Task: estimate the DFT-r2SCAN result for Ga4Sc4Y3 (#71).
Answer: max. atomic-sphere spin moment ms 0.26 Bohr magnetons